Computed values

Q: What does HSE06 hybrid DFT give for AlGaMgO$_{4}$ (space group Imma)?
A: The theoretical smallest direct gap is 5.30 eV.